Calculated properties

HSE predicts that gupeiite (Fe<sub>3</sub>Si) (uniaxially strained by -4.5% along [111]) (remark: doubtful) has a total energy per atom referenced to zero strain of -39.63 meV atom⁻¹ and a longitudinal stress in uniaxial tension (+) or compression (−) of -9.024 GPa. r²SCAN predicts that tetragonal Ta<sub>5</sub>Mn<sub>4</sub>Ir [P4/mmm] (+2.4% strain along the [110] axis, no transverse cell relaxation) has a total energy per atom referenced to zero strain of 9.158 meV atom⁻¹ and a longitudinal stress in uniaxial tension (+) or compression (−) of 8.325 GPa. GGA-PBEsol predicts that trigonal Li<sub>2</sub>CdSTe [P3m1] (+4.5% isotropic strain within the (0001) plane) has a total energy per atom referenced to zero strain of 17.92 meV atom⁻¹ and an average in-plane stress (tensile positive) of 2.782 GPa. PET-OMat-S (machine-learned potential) predicts that V2Cu3Ni3 [Pmmm] (+1.2% uniaxial strain along [010]) (remark: doubtful: it relaxed to a cell whose proportions differ from the given one's by over 8%) has a total energy per atom referenced to zero strain of 0.384 meV atom⁻¹ and a longitudinal stress in uniaxial tension (+) or compression (−) of 0.805 GPa. MACE-MPA-0 (machine-learned potential) predicts that tetragonal Ba<sub>2</sub>HfTaO<sub>6</sub> [P4/mmm] (+2% isotropic strain within the (110) plane) has a total energy per atom referenced to zero strain of 10.38 meV atom⁻¹ and an average in-plane stress (tensile positive) of 5.508 GPa. EAM (force field) predicts that rhombohedral Co<sub>4</sub>Ag<sub>3</sub> [R-3m] (uniaxially strained by +0.75% along [11-20]) has a total energy per atom referenced to zero strain of 0.317 meV atom⁻¹ and a longitudinal stress in uniaxial tension (+) or compression (−) of 0.979 GPa. CHGNet 0.3.0 (machine-learned potential) predicts that rhombohedral ZnO [R3m] (-3% isotropic strain within the (10-10) plane) has a total energy per atom referenced to zero strain of 10.07 meV atom⁻¹ and an average in-plane stress (tensile positive) of -4.281 GPa. rigid-ion Morse (force field) predicts that Sc2O3 [C2/m] (+3.6% shear strain between [001] and [010]) has a total energy per atom referenced to zero strain of 3.133 meV atom⁻¹ and a shearing stress (τ) of 2.284 GPa. MACE-MPA-0 (machine-learned potential) predicts that trigonal Mg<sub>3</sub>Pd<sub>4</sub>Ga<sub>2</sub> [P-3m1] (-1.2% isotropic strain within the (0001) plane) has a total energy per atom referenced to zero strain of 3.158 meV atom⁻¹ and an average in-plane stress (tensile positive) of -2.716 GPa. MACE-MPA-0 (machine-learned potential) predicts that orthorhombic MgVO<sub>3</sub> [Cmcm] (+0.8% isotropic strain within the (100) plane) has a total energy per atom referenced to zero strain of 1.339 meV atom⁻¹ and an average in-plane stress (tensile positive) of 1.818 GPa. PET-OMat-S (machine-learned potential) gives monoclinic CaFeOTe [P2<sub>1</sub>/m] (+2% isotropic strain within the (001) plane) a total energy per atom referenced to zero strain of 7.426 meV atom⁻¹ and an average in-plane stress (tensile positive) of 2.518 GPa. MACE-MPA-0 (machine-learned potential) gives orthorhombic ordered Si<sub>1.5</sub>Ge<sub>0.5</sub>C [Cmc2<sub>1</sub>] (uniaxially strained by -0.5% along [100]) a total energy per atom referenced to zero strain of 0.189 meV atom⁻¹ and a longitudinal stress in uniaxial tension (+) or compression (−) of -0.855 GPa. SevenNet-l3i5 (machine-learned potential) gives AlB2-type NbB2 [P6/mmm] (+1.5% shear strain between [11-20] and [0001]) a total energy per atom referenced to zero strain of 1.044 meV atom⁻¹ and a shearing stress (τ) of 2.373 GPa. PET-OMat-S (machine-learned potential) predicts that cubic LuMn<sub>6</sub>Se<sub>8</sub> [Fm-3m] (uniaxially strained by -1% along [111]) (remark: not the ground state) has a total energy per atom referenced to zero strain of 0.258 meV atom⁻¹ and a longitudinal stress in uniaxial tension (+) or compression (−) of -0.278 GPa. PBEsol+D3(BJ)-ATM+SOC gives Sb2InSn [P4/mmm] (-3% biaxial strain in the (001) plane) (remark: doubtful) a total energy per atom referenced to zero strain of 30.68 meV atom⁻¹. SevenNet-0 (machine-learned potential) predicts that tetragonal Ca<sub>4</sub>Sb<sub>2</sub>S [I-42d] (+1% (001) biaxial strain, out-of-plane dimension fixed) has a total energy per atom referenced to zero strain of 1.592 meV atom⁻¹ and an average in-plane stress (tensile positive) of 0.854 GPa. r²SCAN gives monoclinic Cs<sub>3</sub>RbSn<sub>4</sub>Bi<sub>4</sub> [Cm] (uniaxially strained by -1.5% along [001]) a total energy per atom referenced to zero strain of 0.922 meV atom⁻¹ and a longitudinal stress in uniaxial tension (+) or compression (−) of -0.429 GPa. PET-OMat-S (machine-learned potential) gives hexagonal Ni<sub>3</sub>AuIn<sub>2</sub> [P6/mmm] (-2.4% (0001) biaxial strain, out-of-plane dimension fixed) a total energy per atom referenced to zero strain of 18.11 meV atom⁻¹ and an average in-plane stress (tensile positive) of -7.592 GPa. GGA-PBEsol predicts that rocksalt CdO (uniaxially strained by +2.25% along [001]) has a total energy per atom referenced to zero strain of 2.529 meV atom⁻¹ and a longitudinal stress in uniaxial tension (+) or compression (−) of 2.898 GPa. r²SCAN predicts that Mg2V2O7 [P-1] (+0.5% uniaxial strain along [010]) has a total energy per atom referenced to zero strain of 0.126 meV atom⁻¹ and a longitudinal stress in uniaxial tension (+) or compression (−) of 0.512 GPa. DFT-LDA gives orthorhombic CoNiInSb [Pmma] (-1.5% isotropic strain within the (100) plane) (remark: doubtful) a total energy per atom referenced to zero strain of 2.189 meV atom⁻¹ and an average in-plane stress (tensile positive) of -2.175 GPa. SevenNet-l3i5 (machine-learned potential) predicts that tetragonal LaVO<sub>4</sub> [I4<sub>1</sub>/amd] (+2% strain along the [100] axis, no transverse cell relaxation) has a total energy per atom referenced to zero strain of 2.991 meV atom⁻¹ and a longitudinal stress in uniaxial tension (+) or compression (−) of 2.924 GPa. GGA-PBEsol gives tetragonal Rb<sub>2</sub>Cu<sub>2</sub>TiS<sub>4</sub> [P4<sub>2</sub>/mcm] (+1% (001) biaxial strain, out-of-plane dimension fixed) a total energy per atom referenced to zero strain of 1.090 meV atom⁻¹ and an average in-plane stress (tensile positive) of 0.993 GPa. GGA-PBEsol predicts that rhombohedral Zn<sub>3</sub>V<sub>2</sub>O<sub>8</sub> [R-3m] (-1% isotropic strain within the (0001) plane) has a total energy per atom referenced to zero strain of 1.791 meV atom⁻¹ and an average in-plane stress (tensile positive) of -2.145 GPa.